Simulation summary

With HSE06 on r2SCAN+rVV10 geometries, we obtain for polar Pca2₁ ZrO<sub>2</sub> containing Ca on 3.12% of cation sites together with compensating O-site vacancies on 1.56% of O sites (polar-phase (111) in-plane lattice, ε<sub>∥</sub> = 0%, this phase in its lowest-energy epitaxial orientation, single quasirandom Zr<sub>31</sub>CaO<sub>63</sub> supercell) (remark: not checked against measurements) a highest occupied level relative to that of the polar Pca2_1 film, aligned at the anions of 0.00 eV and a conduction band minimum relative to that of the polar Pca21 film (aligned at the anions) of 0.00 eV.
Calculations on tetragonal (P42/nmc) Hf0.5Zr0.5O2 with Ge on 6.25% of the cation sites (clamped to the polar phase's (001) plane at -1% biaxial strain, in its own lowest orientation, one quasi-random Hf15Zr15Ge2O64 cell) with HSE06 on r2SCAN+rVV10 geometries (remark: not checked against measurements) yield a highest occupied level relative to that of the polar Pca2_1 film, aligned at the anions of -0.12 eV and a conduction band minimum relative to that of the polar Pca21 film (aligned at the anions) of 0.38 eV.
With HSE06 on r2SCAN+rVV10 geometries, we obtain for polar orthorhombic (Pca21) Hf0.5Zr0.5O2 (clamped to the polar phase's (001) plane at 0% biaxial strain, in its own lowest orientation, one quasi-random Hf16Zr16O64 cell) (remark: not checked against measurements) a highest occupied level relative to that of the polar Pca2_1 film, aligned at the anions of 0.00 eV and a conduction band minimum relative to that of the polar Pca21 film (aligned at the anions) of 0.00 eV.
Calculations on antipolar orthorhombic (Pbca) ZrO2 with Si on 6.25% of the cation sites (clamped to the polar phase's (111) plane at +1% biaxial strain, in its own lowest orientation, one quasi-random Zr30Si2O64 cell) with HSE06 on r2SCAN+rVV10 geometries (remark: not checked against measurements; the polar phase is strongly distorted) yield a highest occupied level relative to that of the polar Pca2_1 film, aligned at the anions of 0.06 eV and a conduction band minimum relative to that of the polar Pca21 film (aligned at the anions) of -0.29 eV.
With HSE06 on r2SCAN+rVV10 geometries, we obtain for polar Pca2₁ Hf<sub>0.5</sub>Zr<sub>0.5</sub>O<sub>2</sub> containing La on 6.25% of cation sites together with compensating O-site vacancies on 1.56% of O sites (polar-phase (111) in-plane lattice, ε<sub>∥</sub> = +2%, this phase in its lowest-energy epitaxial orientation, single quasirandom Hf<sub>15</sub>Zr<sub>15</sub>La<sub>2</sub>O<sub>63</sub> supercell) (remark: not checked against measurements) a highest occupied level relative to that of the polar Pca2_1 film, aligned at the anions of 0.00 eV and a conduction band minimum relative to that of the polar Pca21 film (aligned at the anions) of 0.00 eV.
Calculations on antipolar Pbca-HfO<sub>2</sub> with 6.25% of the host cations replaced by cerium (polar-phase (111) in-plane lattice, ε<sub>∥</sub> = +1%, this phase in its lowest-energy epitaxial orientation, single quasirandom Hf<sub>30</sub>Ce<sub>2</sub>O<sub>64</sub> supercell) with HSE06 on r2SCAN+rVV10 geometries (remark: not checked against measurements) yield a highest occupied level relative to that of the polar Pca2_1 film, aligned at the anions of -0.09 eV and a conduction band minimum relative to that of the polar Pca21 film (aligned at the anions) of -0.02 eV.
Calculations on magnesium-doped ZrO<sub>2</sub>, antipolar orthorhombic phase (Pbca), 3.12% of cation sites doped, 1.56% of oxygen sites vacant as compensation (polar-phase (001) in-plane lattice, ε<sub>∥</sub> = -2%, this phase in its lowest-energy epitaxial orientation, single quasirandom Zr<sub>31</sub>MgO<sub>63</sub> supercell) with HSE06 on r2SCAN+rVV10 geometries (remark: not checked against measurements) yield a highest occupied level relative to that of the polar Pca2_1 film, aligned at the anions of -0.14 eV and a conduction band minimum relative to that of the polar Pca21 film (aligned at the anions) of -0.06 eV.
Calculations on P42/nmc tetragonal ZrO<sub>2</sub>, Gd on 6.25% of cation sites, compensating O vacancies on 1.56% of O sites (polar-phase (001) in-plane lattice, ε<sub>∥</sub> = +3%, this phase in its lowest-energy epitaxial orientation, single quasirandom Zr<sub>30</sub>Gd<sub>2</sub>O<sub>63</sub> supercell) with HSE06 on r2SCAN+rVV10 geometries (remark: not checked against measurements; the tetragonal cell is distorted, and is tetragonal only on average; 4f levels left out) yield a highest occupied level relative to that of the polar Pca2_1 film, aligned at the anions of -0.10 eV and a conduction band minimum relative to that of the polar Pca21 film (aligned at the anions) of 0.60 eV.
Calculations on tetragonal (P42/nmc) Hf0.5Zr0.5O2 with Mg on 3.12% of the cation sites and compensating vacancies on 1.56% of the O sites (clamped to the polar phase's (001) plane at -3% biaxial strain, in its own lowest orientation, one quasi-random Zr16Hf15MgO63 cell) with HSE06 on r2SCAN+rVV10 geometries (remark: not checked against measurements) yield a highest occupied level relative to that of the polar Pca2_1 film, aligned at the anions of -0.03 eV and a conduction band minimum relative to that of the polar Pca21 film (aligned at the anions) of 0.31 eV.
With HSE06 on r2SCAN+rVV10 geometries, we obtain for non-polar orthorhombic (Pbcn) HfO2 with Ti on 6.25% of the cation sites (clamped to the polar phase's (111) plane at +1% biaxial strain, in its own lowest orientation, one quasi-random Hf30Ti2O64 cell) (remark: not checked against measurements) a highest occupied level relative to that of the polar Pca2_1 film, aligned at the anions of -0.24 eV and a conduction band minimum relative to that of the polar Pca21 film (aligned at the anions) of 0.31 eV.
With HSE06 on r2SCAN+rVV10 geometries, we obtain for the antipolar Pbca phase of HfO<sub>2</sub> (on a (011) polar-phase template at 0% epitaxial strain, each phase in its own minimum-energy orientation) (remark: not checked against measurements) a highest occupied level relative to that of the polar Pca2_1 film, aligned at the anions of -0.12 eV and a conduction band minimum relative to that of the polar Pca21 film (aligned at the anions) of -0.21 eV.
With HSE06 on r2SCAN+rVV10 geometries, we obtain for antipolar Pbca-Hf<sub>0.5</sub>Zr<sub>0.5</sub>O<sub>2</sub> with 6.25% of the host cations replaced by cerium (polar-phase (111) in-plane lattice, ε<sub>∥</sub> = -1%, this phase in its lowest-energy epitaxial orientation, single quasirandom Hf<sub>15</sub>Zr<sub>15</sub>Ce<sub>2</sub>O<sub>64</sub> supercell) (remark: not checked against measurements) a highest occupied level relative to that of the polar Pca2_1 film, aligned at the anions of -0.13 eV and a conduction band minimum relative to that of the polar Pca21 film (aligned at the anions) of 0.04 eV.
Calculations on P42/nmc tetragonal HfO<sub>2</sub>, Mg on 3.12% of cation sites, compensating O vacancies on 1.56% of O sites (polar-phase (001) in-plane lattice, ε<sub>∥</sub> = 0%, this phase in its lowest-energy epitaxial orientation, single quasirandom Hf<sub>31</sub>MgO<sub>63</sub> supercell) with HSE06 on r2SCAN+rVV10 geometries (remark: not checked against measurements; the tetragonal cell is distorted, and is tetragonal only on average) yield a highest occupied level relative to that of the polar Pca2_1 film, aligned at the anions of 0.02 eV and a conduction band minimum relative to that of the polar Pca21 film (aligned at the anions) of 0.44 eV.
Calculations on polar orthorhombic (Pca21) ZrO2 with Sc on 6.25% of the cation sites and compensating vacancies on 1.56% of the O sites (clamped to the polar phase's (001) plane at -3% biaxial strain, in its own lowest orientation, one quasi-random Zr30Sc2O63 cell) with HSE06 on r2SCAN+rVV10 geometries (remark: not checked against measurements) yield a highest occupied level relative to that of the polar Pca2_1 film, aligned at the anions of -0.16 eV and a conduction band minimum relative to that of the polar Pca21 film (aligned at the anions) of -0.09 eV.
Calculations on aluminum-doped Hf<sub>0.5</sub>Zr<sub>0.5</sub>O<sub>2</sub>, antipolar orthorhombic phase (Pbca), 6.25% of cation sites doped, 1.56% of oxygen sites vacant as compensation (polar-phase (111) in-plane lattice, ε<sub>∥</sub> = 0%, this phase in its lowest-energy epitaxial orientation, single quasirandom Hf<sub>15</sub>Zr<sub>15</sub>Al<sub>2</sub>O<sub>63</sub> supercell) with HSE06 on r2SCAN+rVV10 geometries (remark: not checked against measurements) yield a highest occupied level relative to that of the polar Pca2_1 film, aligned at the anions of 0.01 eV and a conduction band minimum relative to that of the polar Pca21 film (aligned at the anions) of 0.17 eV.
Calculations on monoclinic ZrO<sub>2</sub>, space group P21/c, with Ti substituted on 6.25% of the cation sublattice (polar-phase (001) in-plane lattice, ε<sub>∥</sub> = -1%, this phase in its lowest-energy epitaxial orientation, single quasirandom Zr<sub>30</sub>Ti<sub>2</sub>O<sub>64</sub> supercell) with HSE06 on r2SCAN+rVV10 geometries (remark: not checked against measurements) yield a highest occupied level relative to that of the polar Pca2_1 film, aligned at the anions of -0.10 eV and a conduction band minimum relative to that of the polar Pca21 film (aligned at the anions) of -0.02 eV.
With HSE06 on r2SCAN+rVV10 geometries, we obtain for polar Pca2₁ HfO<sub>2</sub> containing Ba on 3.12% of cation sites together with compensating O-site vacancies on 1.56% of O sites (polar-phase (001) in-plane lattice, ε<sub>∥</sub> = +2%, this phase in its lowest-energy epitaxial orientation, single quasirandom Hf<sub>31</sub>BaO<sub>63</sub> supercell) (remark: not checked against measurements) a highest occupied level relative to that of the polar Pca2_1 film, aligned at the anions of -0.09 eV and a conduction band minimum relative to that of the polar Pca21 film (aligned at the anions) of 0.14 eV.
With HSE06 on r2SCAN+rVV10 geometries, we obtain for polar orthorhombic (Pca21) ZrO2 with Sr on 3.12% of the cation sites and compensating vacancies on 1.56% of the O sites (clamped to the polar phase's (111) plane at -2% biaxial strain, in its own lowest orientation, one quasi-random Zr31SrO63 cell) (remark: not checked against measurements) a highest occupied level relative to that of the polar Pca2_1 film, aligned at the anions of 0.00 eV and a conduction band minimum relative to that of the polar Pca21 film (aligned at the anions) of 0.00 eV.
Calculations on ZrO<sub>2</sub>:Ba (3.12 cat%) in the monoclinic P21/c phase with compensating V_O on 1.56% of sites (polar-phase (001) in-plane lattice, ε<sub>∥</sub> = -2%, this phase in its lowest-energy epitaxial orientation, single quasirandom Zr<sub>31</sub>BaO<sub>63</sub> supercell) with HSE06 on r2SCAN+rVV10 geometries (remark: not checked against measurements) yield a highest occupied level relative to that of the polar Pca2_1 film, aligned at the anions of -0.09 eV and a conduction band minimum relative to that of the polar Pca21 film (aligned at the anions) of -0.13 eV.
Calculations on antipolar orthorhombic (Pbca) Hf0.5Zr0.5O2 with Ti on 6.25% of the cation sites (clamped to the polar phase's (001) plane at +3% biaxial strain, in its own lowest orientation, one quasi-random Hf15Zr15Ti2O64 cell) with HSE06 on r2SCAN+rVV10 geometries (remark: not checked against measurements) yield a highest occupied level relative to that of the polar Pca2_1 film, aligned at the anions of -0.01 eV and a conduction band minimum relative to that of the polar Pca21 film (aligned at the anions) of -0.28 eV.
Calculations on the non-polar Pbcn phase of HfO<sub>2</sub> with 6.25% of the cations replaced by Si (polar-phase (001) in-plane lattice, ε<sub>∥</sub> = -3%, this phase in its lowest-energy epitaxial orientation, single quasirandom Hf<sub>30</sub>Si<sub>2</sub>O<sub>64</sub> supercell) with HSE06 on r2SCAN+rVV10 geometries (remark: not checked against measurements) yield a highest occupied level relative to that of the polar Pca2_1 film, aligned at the anions of -0.36 eV and a conduction band minimum relative to that of the polar Pca21 film (aligned at the anions) of 0.01 eV.
Calculations on polar Pca2₁ Hf<sub>0.5</sub>Zr<sub>0.5</sub>O<sub>2</sub> containing Ca on 3.12% of cation sites together with compensating O-site vacancies on 1.56% of O sites (polar-phase (111) in-plane lattice, ε<sub>∥</sub> = 0%, this phase in its lowest-energy epitaxial orientation, single quasirandom Zr<sub>16</sub>Hf<sub>15</sub>CaO<sub>63</sub> supercell) with HSE06 on r2SCAN+rVV10 geometries (remark: not checked against measurements) yield a highest occupied level relative to that of the polar Pca2_1 film, aligned at the anions of 0.00 eV and a conduction band minimum relative to that of the polar Pca21 film (aligned at the anions) of 0.00 eV.
With HSE06 on r2SCAN+rVV10 geometries, we obtain for tetragonal (P42/nmc) ZrO2 (clamped to the polar phase's (111) plane at -2% biaxial strain, in its own lowest orientation) (remark: not checked against measurements) a highest occupied level relative to that of the polar Pca2_1 film, aligned at the anions of -0.13 eV and a conduction band minimum relative to that of the polar Pca21 film (aligned at the anions) of 0.00 eV.
With HSE06 on r2SCAN+rVV10 geometries, we obtain for polar orthorhombic (Pca21) HfO2 with Sr on 3.12% of the cation sites and compensating vacancies on 1.56% of the O sites (clamped to the polar phase's (001) plane at -1% biaxial strain, in its own lowest orientation, one quasi-random Hf31SrO63 cell) (remark: not checked against measurements) a highest occupied level relative to that of the polar Pca2_1 film, aligned at the anions of 0.00 eV and a conduction band minimum relative to that of the polar Pca21 film (aligned at the anions) of 0.00 eV.
Calculations on monoclinic (P21/c) Hf0.5Zr0.5O2 with Sc on 6.25% of the cation sites and compensating vacancies on 1.56% of the O sites (clamped to the polar phase's (111) plane at 0% biaxial strain, in its own lowest orientation, one quasi-random Hf15Zr15Sc2O63 cell) with HSE06 on r2SCAN+rVV10 geometries (remark: not checked against measurements; the monoclinic phase is strongly distorted) yield a highest occupied level relative to that of the polar Pca2_1 film, aligned at the anions of -0.17 eV and a conduction band minimum relative to that of the polar Pca21 film (aligned at the anions) of 0.16 eV.
Calculations on P42/nmc tetragonal Hf<sub>0.5</sub>Zr<sub>0.5</sub>O<sub>2</sub>, Y on 6.25% of cation sites, compensating O vacancies on 1.56% of O sites (polar-phase (001) in-plane lattice, ε<sub>∥</sub> = -2%, this phase in its lowest-energy epitaxial orientation, single quasirandom Hf<sub>15</sub>Zr<sub>15</sub>Y<sub>2</sub>O<sub>63</sub> supercell) with HSE06 on r2SCAN+rVV10 geometries (remark: not checked against measurements) yield a highest occupied level relative to that of the polar Pca2_1 film, aligned at the anions of -0.04 eV and a conduction band minimum relative to that of the polar Pca21 film (aligned at the anions) of 0.74 eV.
Calculations on ferroelectric Pca21-phase HfO<sub>2</sub> with uncompensated V_O (3.12% of O sites) (pseudomorphic to the polar phase's (111) plane biaxially strained by -2%, adopting its own minimum-energy orientation, Hf<sub>32</sub>O<sub>62</sub> cell) with HSE06 on r2SCAN+rVV10 geometries (remark: not checked against measurements) yield a highest occupied level relative to that of the polar Pca2_1 film, aligned at the anions of 0.00 eV and a conduction band minimum relative to that of the polar Pca21 film (aligned at the anions) of 0.00 eV.
With HSE06 on r2SCAN+rVV10 geometries, we obtain for Y,Nb co-doped antipolar orthorhombic Pbca ZrO<sub>2</sub> with 6.25% Y and 6.25% Nb on the cation sites (polar-phase (001) in-plane lattice, ε<sub>∥</sub> = -2%, this phase in its lowest-energy epitaxial orientation, single quasirandom Zr<sub>28</sub>Y<sub>2</sub>Nb<sub>2</sub>O<sub>64</sub> supercell) (remark: not checked against measurements) a highest occupied level relative to that of the polar Pca2_1 film, aligned at the anions of -0.14 eV and a conduction band minimum relative to that of the polar Pca21 film (aligned at the anions) of -0.16 eV.
Calculations on P42/nmc tetragonal ZrO<sub>2</sub>, Y on 6.25% of cation sites, compensating O vacancies on 1.56% of O sites (polar-phase (001) in-plane lattice, ε<sub>∥</sub> = 0%, this phase in its lowest-energy epitaxial orientation, single quasirandom Zr<sub>30</sub>Y<sub>2</sub>O<sub>63</sub> supercell) with HSE06 on r2SCAN+rVV10 geometries (remark: not checked against measurements) yield a highest occupied level relative to that of the polar Pca2_1 film, aligned at the anions of -0.12 eV and a conduction band minimum relative to that of the polar Pca21 film (aligned at the anions) of 0.64 eV.
With HSE06 on r2SCAN+rVV10 geometries, we obtain for polar Pca2₁ HfO<sub>2</sub> containing Ca on 3.12% of cation sites together with compensating O-site vacancies on 1.56% of O sites (polar-phase (001) in-plane lattice, ε<sub>∥</sub> = -3%, this phase in its lowest-energy epitaxial orientation, single quasirandom Hf<sub>31</sub>CaO<sub>63</sub> supercell) (remark: not checked against measurements) a highest occupied level relative to that of the polar Pca2_1 film, aligned at the anions of -0.10 eV and a conduction band minimum relative to that of the polar Pca21 film (aligned at the anions) of -0.09 eV.
Calculations on germanium-doped tetragonal-phase ZrO<sub>2</sub> (P42/nmc), doping level 6.25% of cation sites (polar-phase (111) in-plane lattice, ε<sub>∥</sub> = 0%, this phase in its lowest-energy epitaxial orientation, single quasirandom Zr<sub>30</sub>Ge<sub>2</sub>O<sub>64</sub> supercell) with HSE06 on r2SCAN+rVV10 geometries (remark: not checked against measurements) yield a highest occupied level relative to that of the polar Pca2_1 film, aligned at the anions of -0.10 eV and a conduction band minimum relative to that of the polar Pca21 film (aligned at the anions) of 0.25 eV.
With HSE06 on r2SCAN+rVV10 geometries, we obtain for HfO<sub>2</sub>:Al (6.25 cat%) in the monoclinic P21/c phase with compensating V_O on 1.56% of sites (polar-phase (111) in-plane lattice, ε<sub>∥</sub> = +2%, this phase in its lowest-energy epitaxial orientation, single quasirandom Hf<sub>30</sub>Al<sub>2</sub>O<sub>63</sub> supercell) (remark: not checked against measurements) a highest occupied level relative to that of the polar Pca2_1 film, aligned at the anions of -0.11 eV and a conduction band minimum relative to that of the polar Pca21 film (aligned at the anions) of 0.07 eV.